We ran r2SCAN+rVV10 shifted to the HSE06 gap on TlMgAlCl6 (P312) and found that its n(0) is 1.77, its optical permittivity ε_opt is 3.14, its index of refraction n for 589 nm light is 1.80, its Δn (long-wavelength limit) is 0.028, its birefringence at 589 nm is 0.032 and its Abbe number (νd) is 35. We ran r2SCAN meta-GGA on Nb2Ge (I4/mcm) and found that its real part of the dielectric constant at a wavelength of 633 nm is -0.27 and its imaginary part of the dielectric function at 633 nm is 26. We ran r2SCAN+U on Ba3FeRhO6 (R-3c) and found that its volume per atom is 15.0 Å^3/atom. When CaPtBi2 (P4/nmm) is calculated with r2SCAN+rVV10, the Pt 5d PDOS per atom integrated over occupied states is 9.2, the EF-referenced center of mass of the occupied Pt 5d partial DOS is -3.28 eV, the Bi 6s PDOS per atom integrated over occupied states is 1.9, the EF-referenced center of mass of the occupied Bi 6s partial DOS is -11.10 eV, the Bi 6p PDOS per atom integrated over occupied states is 3.6 and the EF-referenced center of mass of the occupied Bi 6p partial DOS is -2.91 eV.